r2SCAN gives Sr8Rh3Ag2 [Cmmm] a ρλ product along the least favorable axis of 64.7 ×10⁻¹⁶ Ω m².
r2SCAN gives FrLa2F7 [Cmmm, No. 65] an electron effective mass for density of states calculations of 0.59 m_e, a NC (300 K) of 1.1e+19 cm⁻³, an energy separation between the two lowest conduction bands of 0.36 eV, a mh* of 2.7 m_e, a hole DOS effective mass of 9.8 m_e and an effective density of states in the valence band at 300 K of 7.7e+20 cm⁻³.
r2SCAN predicts that Pd12Sn3Sb [P4/mmm, No. 123] has an electron occupation of the 4d subshell per palladium atom of 9.4, a DOS-weighted average of E − EF over occupied Pd 4d states of -3.11 eV, an electron occupation of the 5s subshell per tin atom of 1.4, a DOS-weighted average of E − EF over occupied Sn 5s states of -7.90 eV, an electron occupation of the 5p subshell per tin atom of 2.4 and a DOS-weighted average of E − EF over occupied Sn 5p states of -4.56 eV.
r2SCAN+rVV10 shifted to the HSE06 gap predicts that C2H4LiN5O6 [C2/c, No. 15] has a threshold energy for direct absorption of 1 per micrometer of 4.14 eV, a calculated optical absorption onset relative to Eg of 0.05 eV, a threshold energy for direct absorption of 10 per micrometer of 4.16 eV, a linear absorption coefficient (direct transitions, 589 nm) of 0.00 per μm and an ideal solar cell efficiency η (thickness L = 0.5 μm, direct absorption) of 0.0 %.